| Crystal | Space group | Method | Formation enthalpy [eV atom⁻¹] | experimental value |
|---|---|---|---|---|
| Bi9Sb | Cm | r2SCAN+rVV10 | 0.00 | - |
| KInSiF6 | P312 | r²SCAN | -3.02 | - |
| Pt14PdRh | Amm2, no. 38 | r²SCAN | 0.02 | - |
| Zn2TlNaBr6 | C2/c, no. 15 | r2SCAN+rVV10 | -1.12 | - |
| ErMnSi | Pnma | r²SCAN | -0.68 | - |
| Mn3Sc3Se8 | R-3m | r²SCAN | -1.44 | - |
| WCrO4 | Cmmm, no. 65 | r2SCAN+U | -2.26 | - |
| PrHSe2O6 | Pca2_1, no. 29 | r2SCAN+rVV10 | -1.72 | Pr2(SeO3)3(H2SeO3) (phase not stated): formation enthalpy = -3382.6 kJ/mol (single crystal, 298.15 K) |
| Al15Mg2Ca2 | R-3m, no. 166 | r²SCAN | -0.10 | - |
| AlPt2Ba | R-3m, no. 166 | r²SCAN | -0.96 | - |
| TiBrCl3 | Pmn2_1, no. 31 | r2SCAN+rVV10 | -1.74 | - |
| La6SiAs2Se3 | C2/m, no. 12 | r2SCAN+rVV10 | -1.94 | - |
| Ga5Cu6Y3 | Immm, no. 71 | r²SCAN | -0.47 | - |
| IrSrBa2O6 | Fm-3m, no. 225 | r²SCAN | -2.30 | - |
| Pt3Li2Sb2 | R3m, no. 160 | r²SCAN | -0.60 | - |
| V4YCa3O12 | Pm, no. 6 | r2SCAN+U | -3.04 | - |
| NH4LaCl4 | I4_1/a, no. 88 | r²SCAN | -1.50 | - |
| ZnCu2Sr | R-3m, no. 166 | r²SCAN | -0.16 | - |
| NbON | Fdd2, no. 43 | r²SCAN | -1.92 | - |
| WZn2MgO6 | R3, no. 146 | r²SCAN | -2.18 | - |
| Ba2PtAu3In4 | P-4m2 | r²SCAN | -0.68 | - |
| C7H6FNS | P-1, no. 2 | r2SCAN+rVV10 | -0.17 | - |
| Pd3NiZrHf2As4 | Pm, no. 6 | r²SCAN | -0.84 | - |
| ScPt2Ge | Cmcm | r²SCAN | -1.04 | - |